An As-for-Ge substitution in 312 MAX phase Ti3C2Ge (1 in 8) was studied in GGA-PBEsol, where its substitution energy equals -0.2 eV.
Within SevenNet-0 (machine-learned potential), a Ta-for-Zr substitution in zirconium titanium nitride Zr2TiN3 in P-3m1 (1 in 8) is found to have a substitution energy of 1.2 eV.
An Y-for-Ce substitution in cerium zirconium sulfide Ce2ZrS6 in P-3m1 (1 in 8) was studied in MACE-MPA-0+D3(BJ) (machine-learned potential), where its substitution energy equals 0.5 eV.
Within DFT-LDA, a F-for-O substitution (site 3 of 6) in lanthanum yttrium oxide La3YO6 in P3m1 (1 in 18) is found to have a substitution energy of 0.9 eV.
Zn substituting for Ga in GaBP2 in R3m (under +1% of biaxial strain in the (0001) plane ({111} on the underlying cubic axes), 1 in 7) was studied in GGA-PBE, where its substitution energy equals 0.6 eV.
Within GGA-PBEsol, a Co-for-Cr substitution in FeCr2S4 (iron chromium sulfide) in I41/amd (1 in 8) is found to have a substitution energy of 0.7 eV.
A N-for-O substitution (next to 1 Hf and 2 W) in ordered Hf0.5Ti0.5WO4 in Cmmm (1 in 16) was studied in RPBE (remark: doubtful: it includes the strain energy of another functional's geometry), where its substitution energy equals 2.6 eV.
A Mn-for-Cr substitution in tungsten molybdenum chromium nitride WMo2CrN4 in P-3m1 (1 in 4) was studied in MACE-MPA-0 (machine-learned potential), where its substitution energy equals 0.0 eV.
Within r2SCAN meta-GGA, P substituting for C (next to 4 Si) in WSiC2 in P3m1 (1 in 16) is found to have a substitution energy of 0.8 eV.
Within GGA-PBEsol, a Sn-for-Ga substitution in CuAu-I Ga0.5Al0.5As (1 in 8) is found to have a substitution energy of 1.4 eV.
Within rVV10, a Cr-for-W substitution in ordered W0.5Mo0.5Te2 in Cm (1 in 6) is found to have a substitution energy of 0.0 eV.
A Cd-for-Li substitution in lithium silver indium telluride LiAgIn2Te4 in I-4 (1 in 4) was studied in GGA-PBEsol, where its substitution energy equals 1.7 eV.
A C-for-N substitution (site 3 of 16) in ordered Si2.25Ge0.75N4 in P1 (1 in 16) was studied in DFT-LDA, where its substitution energy equals 4.2 eV.
Within GGA-PBE, a Bi-for-Se substitution in Li4BaSe2I2 in P4/mmm (1 in 8) is found to have a substitution energy of 3.3 eV.
A Sn-for-Sb substitution in a sheet of BiSbSeTe2 (1 in 4) was studied in LAK (remark: doubtful: it includes the strain energy of another functional's geometry), where its substitution energy equals 0.1 eV.
An Ag-for-vanadium substitution in MnV intermetallic in Pm-3m (1 in 16) was studied in PET-MAD-S 1.6 (machine-learned potential), where its substitution energy equals 2.8 eV.
An Ag-for-Mo substitution in TaWMo2 intermetallic in Fm-3m (1 in 16) was studied in GGA-PBEsol, where its substitution energy equals 2.2 eV.
An In-for-Si substitution (site 1 of 2) in ordered Hf0.5Zr0.5SiO4 in I-4 (1 in 4) was studied in RPBE (remark: doubtful: it includes the strain energy of another functional's geometry), where its substitution energy equals 5.9 eV.
Within r2SCAN meta-GGA, a Sc-for-Y substitution in C15 YIr2 (1 in 8) is found to have a substitution energy of 0.3 eV.
An Au-for-Mg substitution in spinel MgRh2O4 (1 in 8) was studied in GGA-PBE, where its substitution energy equals 5.9 eV.
Within PET-OMat-S (machine-learned potential), S substituting for Br (site 1 of 2) in Li2BrCl in Imma (1 in 8) is found to have a substitution energy of 2.2 eV.
Within BLYP, a Cl-for-S substitution (site 1 of 2) in Cd3SSe2 in Cm (1 in 6) (remark: doubtful: it includes the strain energy of another functional's geometry) is found to have a substitution energy of 0.2 eV.
Within SevenNet-l3i5 (machine-learned potential), As substituting for O in β-TaNO in P21/c (1 in 8) is found to have a substitution energy of 7.8 eV.
A Bi-for-As substitution (site 2 of 2) in ordered GaSb0.5As0.5 in Pmm2 (1 in 6) was studied in GGA-PBE, where its substitution energy equals 0.8 eV.
Bi substituting for Te (site 2 of 4) in PbSn4SeTe4 in Fmm2 (1 in 12) was studied in DFT-LDA (remark: doubtful: it includes the strain energy of another functional's geometry), where its substitution energy equals 1.2 eV.
Within DFT-LDA, a Hg-for-Al substitution (site 2 of 3) in ordered Ga0.5Al0.5P in P3m1 (1 in 9) (remark: doubtful: it includes the strain energy of another functional's geometry) is found to have a substitution energy of 2.3 eV.
Br substituting for Te in Hf3SSe4Te in P3m1 (1 in 4) was studied in DFT-LDA (remark: doubtful: it includes the strain energy of another functional's geometry), where its substitution energy equals -1.2 eV.
A Sn-for-Al substitution in AlB2P2As in Imm2 (1 in 5) was studied in PBE+D3(BJ) (remark: doubtful: it includes the strain energy of another functional's geometry), where its substitution energy equals 2.2 eV.
A P-for-Se substitution in ordered SnS1.5Se0.5 in Imm2 (1 in 4) was studied in DFT-LDA (remark: doubtful: it includes the strain energy of another functional's geometry), where its substitution energy equals 1.7 eV.
Within MACE-MPA-0 (machine-learned potential), a Ti-for-Nb substitution (site 2 of 2) in ordered Ta0.25Nb0.75Al3 in Pmmm (1 in 6) is found to have a substitution energy of 0.1 eV.
Within PET-OMat-S+D3(BJ) (machine-learned potential), K substituting for Rb in cubic RbCdF3 in Pm-3m (1 in 8) is found to have a substitution energy of 0.1 eV.
Within BLYP, a Bi-for-Si substitution (next to 3 Si and 1 Sn) in ordered Sn0.125Si0.875 in P-43m (1 in 28) (remark: doubtful: it includes the strain energy of another functional's geometry) is found to have a substitution energy of 1.5 eV.